Computed values

compound & space group & system & method & remark & result \\
\hline
AgMgTiTl & - & (110)-oriented film, about 10 Å thick, with Pb for the outermost Tl & r2SCAN & - & degree of spin polarisation around E$_{F}$ 25.86 %; maximum atom-resolved spin moment 1.228 μ_B \\
L12 MnPt$_{3}$ & Pm$\bar{3}$m & (111) slab, 9.1 Å film & RPBE & - & degree of spin polarisation around E$_{F}$ -4.28 %; maximum atom-resolved spin moment 4.005 μ_B \\
Al$_{2}$CoIr & P4/mmm & Ga substituting for Al (Ga$_{Al}$), 25% Ga & r²SCAN+rVV10 & - & degree of spin polarisation around E$_{F}$ 36.07 %; net spin magnetization integrated over the cell 0.784 μ_B; maximum atom-resolved spin moment 0.625 μ_B \\
Ni$_{3}$Pd & P4/mmm & Ag substituting for Pd (Ag$_{Pd}$), 25% Ag & PBE+rVV10L & doubtful: the average over energy may be far from the value at the Fermi level itself, and can even change the other way & degree of spin polarisation around E$_{F}$ -63.82 % \\
CrHfN$_{3}$Zr & I4mm & (110) slab, 6.7 Å film & PBE & doubtful & degree of spin polarisation around E$_{F}$ 25.44 % \\
Co$_{2}$MnTi & Fm$\bar{3}$m & (110) slab, 4.0 Å film & LDA & doubtful & degree of spin polarisation around E$_{F}$ 5.50 % \\
copper & - & (111)-oriented film, about 10 Å thick, with Ni for the outermost Cu & PBEsol & doubtful & degree of spin polarisation around E$_{F}$ -45.03 %; maximum atom-resolved spin moment 0.320 μ_B \\
GeIrNi & P4/nmm & Co substituting for Ni (Co$_{Ni}$), 25% Co & PBEsol & - & degree of spin polarisation around E$_{F}$ -13.01 %; net spin magnetization integrated over the cell 1.623 μ_B; maximum atom-resolved spin moment 0.983 μ_B \\
CuNi & C2/m & (110) slab, 4.8 Å film & PBE & - & degree of spin polarisation around E$_{F}$ -71.53 %; maximum atom-resolved spin moment 0.532 μ_B \\
L10 FeNi & P4/mmm & (110) slab, 10.5 Å film & WC & doubtful & degree of spin polarisation around E$_{F}$ -56.23 % \\
Heusler TiAlRu2 & Fm-3m & Mn substituting for Ru, 1 in 16 & PBEsol & doubtful & degree of spin polarisation around E$_{F}$ -5.08 % \\
MnPd$_{4}$Zn & P2$_{1}$/m & (010) slab, 8.3 Å film & r2SCAN & not the ground state; doubtful & degree of spin polarisation around E$_{F}$ -1.45 % \\